## (010)-oriented orthorhombic RhPd5 surface (Cmmm), d_slab = 11.6 Å
WC results
density of states within about 0.2 eV of the Fermi energy: 2.103 states/eV per atom

## Nb2AgF12, two-dimensional crystal
HSE03+SOC results
WF: 9.00 eV

## trigonal Nb3V8Mo (P3m1), tantalum dopant on a niobium site (next to 4 Nb and 12 V), 1/9 substitution
DFT (r2SCAN) results
cell length a: 5.049 Å
lattice constant c: 8.059 Å
average distance from the dopant site to its 16 nearest neighbors: 2.974 Å
relative change in volume per atom: -0.088 %

## (010)-oriented orthorhombic Fe5As surface (Cmmm), d_slab = 17.8 Å
hybrid DFT (HSE06) results
calculated Eg: 0.00 eV